[DFT (PBEsol)] SiZrO4 (Cmmm), at 3 GPa: enthalpy relative to the P-4m2 structure = -251.1 meV/atom
[DFT (r2SCAN)] tetragonal YNbO4 (I41/a), at 5 GPa: enthalpy relative to the P-4m2 structure = -223.3 meV/atom
[SevenNet-l3i5 (machine-learned potential)] M-type LuTaO4 (C2/c), at 5 GPa: enthalpy relative to the P-4m2 structure = -163.7 meV/atom